DFT results

Q: What does LAK give for hexagonal WC (P-6m2) (+3% uniaxial strain along [11-20], other dimensions held)?
A: The near-Fermi-level density of states (DOS, window half-width ≈ 0.2 eV) is 0.125 states/eV per atom.

Task: estimate the PBEsol result for YbScRh<sub>2</sub>Te<sub>2</sub> (P-4m2, no. 115) ((001) in-plane biaxial strain of -1%) (remark: doubtful: two programs disagree under PBEsol).
Answer: near-Fermi-level density of states (DOS, window half-width ≈ 0.2 eV) 0.560 states/eV per atom and E<sub>strained</sub> − E<sub>unstrained</sub> 2.643 meV per atom

Q: What does PBEsol give for PdIn<sub>4</sub> (I4<sub>1</sub>/a, no. 88)?
A: The near-Fermi-level density of states (DOS, window half-width ≈ 0.2 eV) is 0.392 states/eV per atom.

Q: What does r²SCAN give for Hf5Ga2C3 (R-3m) (+1.6% biaxial strain in the (10-10) plane)?
A: The near-Fermi-level density of states (DOS, window half-width ≈ 0.2 eV) is 0.245 states/eV per atom, the E<sub>strained</sub> − E<sub>unstrained</sub> is 8.544 meV per atom and the ⟨σ<sub>∥</sub>⟩ (tension positive) is 5.440 GPa.

Q: What does HSE06 give for Mg4ZrAg5 (P4/mmm) (+1% biaxial strain in the (110) plane)?
A: The near-Fermi-level density of states (DOS, window half-width ≈ 0.2 eV) is 0.354 states/eV per atom.

Q: What does LDA give for Fe<sub>3</sub>Co<sub>2</sub>PtNi<sub>2</sub> (Fmmm, no. 69)?
A: The near-Fermi-level density of states (DOS, window half-width ≈ 0.2 eV) is 0.885 states/eV per atom, the spin polarisation of the electronic states near the Fermi level is -34.80 % and the highest spin magnetic moment among all atomic sites is 2.713 Bohr magnetons.

Task: estimate the PBEsol result for Pt<sub>3</sub>NiZn (Cmcm, no. 63) (FM).
Answer: near-Fermi-level density of states (DOS, window half-width ≈ 0.2 eV) 0.931 states/eV per atom, spin polarisation of the electronic states near the Fermi level -26.62 % and highest spin magnetic moment among all atomic sites 0.560 Bohr magnetons

Q: What does PBEsol give for RuCuAl4 (C2/m) (+3% uniaxial strain along [100], other dimensions held)?
A: The near-Fermi-level density of states (DOS, window half-width ≈ 0.2 eV) is 0.241 states/eV per atom, the E<sub>strained</sub> − E<sub>unstrained</sub> is 9.186 meV per atom and the σ (uniaxial, tension positive) is 6.795 GPa.

Q: What does BEEF-vdW give for Ir<sub>3</sub>B<sub>2</sub> (Imma, no. 74) (uniaxially strained by -0.5% along [001])?
A: The near-Fermi-level density of states (DOS, window half-width ≈ 0.2 eV) is 0.366 states/eV per atom.

Task: estimate the BEEF-vdW result for AuCuIn<sub>2</sub>Pb<sub>4</sub> (P3m1, no. 156) (lattice parameters set to AuCuIn<sub>2</sub>Sn<sub>4</sub> values) (remark: doubtful).
Answer: near-Fermi-level density of states (DOS, window half-width ≈ 0.2 eV) 0.429 states/eV per atom

Q: What does r²SCAN give for Fe<sub>3</sub>Al<sub>2</sub> (Fdd2, no. 43) ((010) in-plane biaxial strain of -0.8%) (remark: doubtful: the average over energy may be far from the value at the Fermi level itself, and can even change the other way)?
A: The near-Fermi-level density of states (DOS, window half-width ≈ 0.2 eV) is 0.525 states/eV per atom.

Task: estimate the PBEsol+SOC result for TaMo (Fd-3m, no. 227) (lattice parameters set to WMo values).
Answer: near-Fermi-level density of states (DOS, window half-width ≈ 0.2 eV) 0.631 states/eV per atom

Task: estimate the LDA result for Ta<sub>4</sub>ZrC<sub>4</sub> (I4/m, no. 87).
Answer: near-Fermi-level density of states (DOS, window half-width ≈ 0.2 eV) 0.433 states/eV per atom

Task: estimate the HSE06 result for ordered Hf<sub>0.5</sub>Zr<sub>0.5</sub>Fe<sub>2</sub> (F-43m, no. 216) (uniaxially strained by +1% along [001]).
Answer: near-Fermi-level density of states (DOS, window half-width ≈ 0.2 eV) 0.374 states/eV per atom, spin polarisation of the electronic states near the Fermi level 22.08 % and highest spin magnetic moment among all atomic sites 2.768 Bohr magnetons

Q: What does HSE06 give for UBiTe (P4/nmm, no. 129) ((001) plane strained biaxially by +3%, remaining dimensions unchanged)?
A: The near-Fermi-level density of states (DOS, window half-width ≈ 0.2 eV) is 0.265 states/eV per atom, the spin polarisation of the electronic states near the Fermi level is 36.02 % and the highest spin magnetic moment among all atomic sites is 2.733 Bohr magnetons.

Task: estimate the r²SCAN+D4 result for LuAuSi (P-6m2) (+1.5% uniaxial strain along [0001]).
Answer: near-Fermi-level density of states (DOS, window half-width ≈ 0.2 eV) 0.271 states/eV per atom